* polar orthorhombic (Pca21) Hf0.5Zr0.5O2 with Al on 6.25% of the cation sites, compensating vacancies on 1.56% of the O sites and uncompensated vacancies on 1.56% of the O sites, stress-free, one quasi-random Hf15Zr15Al2O62 cell, single domain, axis 1 the long one and 3 along the polarization as counted from fluorite: PBEsol (remark: not checked against measurements) piezoelectric constant e33 -1.44 C/m², piezoelectric constant e31 -1.66 C/m², piezoelectric constant e32 -1.40 C/m², piezoelectric constant e15 -0.43 C/m², piezoelectric constant e24 0.87 C/m²
* polar orthorhombic (Pca21) ZrO2 with Be on 3.12% of the cation sites and compensating vacancies on 1.56% of the O sites, (001) film at 0% biaxial strain, one quasi-random Zr31BeO63 cell, single domain, axis 1 the long one and 3 along the polarization as counted from fluorite: r2SCAN+rVV10 (remark: not checked against measurements) piezoelectric constant e33 -2.40 C/m², piezoelectric constant e31 -1.44 C/m², piezoelectric constant e32 -2.29 C/m², piezoelectric constant e15 0.03 C/m², piezoelectric constant e24 0.76 C/m²
* wurtzite GaN with Sc on 16.7% of the cation sites, (0001) film at +1% biaxial strain, one quasi-random Ga40Sc8N48 cell, single domain: r2SCAN (remark: not checked against measurements) piezoelectric constant e33 1.36 C/m², piezoelectric constant e31 -0.39 C/m², piezoelectric constant e15 -0.21 C/m², piezoelectric constant e31,f of a clamped film -0.89 C/m²
* Al,Nb-codoped polar orthorhombic ZrO2 (Pca2₁) with 12.5% Al and 12.5% Nb on the cation sites, stress-free, one quasi-random Zr24Al4Nb4O64 cell, single domain, axis 1 the long one and 3 along the polarization as counted from fluorite: LDA (remark: not checked against measurements) piezoelectric constant e33 -1.71 C/m², piezoelectric constant e31 -2.22 C/m², piezoelectric constant e32 -1.90 C/m², piezoelectric constant e15 -0.22 C/m², piezoelectric constant e24 1.18 C/m²
* w-GaN:La with La at 8.33% of cation sites, stress-free, one quasi-random Ga44La4N48 cell, single domain: r2SCAN (remark: not checked against measurements) piezoelectric constant e33 0.85 C/m², piezoelectric constant e31 -0.45 C/m², piezoelectric constant e15 -0.35 C/m², piezoelectric constant e31,f of a clamped film -0.70 C/m²
* GaN (wurtzite), Sr content 12.5% and Ti content 12.5% of cation sites, stress-free, one quasi-random Ga36Sr6Ti6N48 cell, single domain: LDA (remark: not checked against measurements) piezoelectric constant e33 0.95 C/m², piezoelectric constant e31 -0.33 C/m², piezoelectric constant e15 -0.31 C/m², piezoelectric constant e31,f of a clamped film -0.69 C/m²
* AlN (wurtzite), Ca content 8.33% and Zr content 8.33% of cation sites, (0001) film at +1% biaxial strain, one quasi-random Al40Ca4Zr4N48 cell, single domain: PBEsol (remark: not checked against measurements) piezoelectric constant e33 2.11 C/m², piezoelectric constant e31 -0.64 C/m², piezoelectric constant e15 -0.30 C/m², piezoelectric constant e31,f of a clamped film -1.63 C/m²
* w-Al0.83Sc0.17N:Ga with Ga at 16.7% of cation sites, stress-free, one quasi-random Al32Sc8Ga8N48 cell, single domain: LDA (remark: not checked against measurements) piezoelectric constant e33 1.91 C/m², piezoelectric constant e31 -0.70 C/m², piezoelectric constant e15 -0.33 C/m², piezoelectric constant e31,f of a clamped film -1.56 C/m²